First-principles data

r²SCAN run on non-crystalline In-Zn oxide of metal composition In:Zn = 1:1, O atom (bonded to 3 In and 1 Zn; 2.75 Å from the defect) at interstitial H (charge +1; as a hydroxyl; nearest metals In at 2.6 Å, In at 2.7 Å, In at 2.8 Å, Zn at 3.0 Å and In at 3.1 Å) (remark: not checked against measurements; a learned potential made the glass; without the cell's charged background, about 0.2 eV higher per unit of positive charge; with the core hole its sign may differ) finished: initial-state O 1s core-level binding energy shift relative to the O average in the defect-free film = 0.11 eV, initial-state oxygen 1s core-electron binding energy minus that of the same atom without the defect = 0.17 eV
r²SCAN run on non-crystalline In-Ga oxide of metal composition In:Ga = 1:5, O atom (bonded to 1 In and 2 Ga; 2.97 Å from the defect) at an O vacancy (charge 0; the missing O was bonded to 1 In and 2 Ga; nearest metals Ga at 1.4 Å, In at 2.0 Å, Ga at 2.7 Å, Ga at 2.9 Å and Ga at 3.3 Å) (remark: not checked against measurements; a learned potential made the glass; with the core hole its sign may differ) finished: initial-state O 1s core-level binding energy shift relative to the O average in the defect-free film = -0.74 eV, initial-state oxygen 1s core-electron binding energy minus that of the same atom without the defect = -0.46 eV
r²SCAN run on amorphous In-Ga oxide (In:Ga = 1:2), O atom (bonded to 2 In and 1 Ga; to 3 In and 1 Ga without the defect; 1.56 Å from the defect) at interstitial H (charge -1; as a hydroxyl; nearest metals In at 2.5 Å, In at 2.5 Å, In at 2.5 Å, Ga at 2.9 Å and Ga at 3.1 Å) (remark: not checked against measurements; a learned potential made the glass; metals trap two of the electrons, and in HSE06 such forms are almost never as stable as charge +1; includes a lasting rearrangement of the glass; without the cell's charged background, about 0.2 eV higher per unit of positive charge; with the core hole its sign may differ) finished: initial-state O 1s core-level binding energy shift relative to the O average in the defect-free film = 0.47 eV, initial-state oxygen 1s core-electron binding energy minus that of the same atom without the defect = 0.42 eV
r²SCAN run on non-crystalline In–Ga–Zn oxide with [In]:[Ga]:[Zn] = 1:4:1, O atom (bonded to 3 Ga; 2.81 Å from the defect) at an O vacancy (charge +2; the missing O was bonded to 1 In and 2 Ga; nearest metals Ga at 2.1 Å, In at 2.1 Å, Ga at 2.6 Å, Ga at 3.0 Å and In at 3.5 Å) (remark: not checked against measurements; a learned potential made the glass; without the cell's charged background, about 0.2 eV higher per unit of positive charge; with the core hole its sign may differ) finished: initial-state O 1s core-level binding energy shift relative to the O average in the defect-free film = -0.04 eV, initial-state oxygen 1s core-electron binding energy minus that of the same atom without the defect = 0.16 eV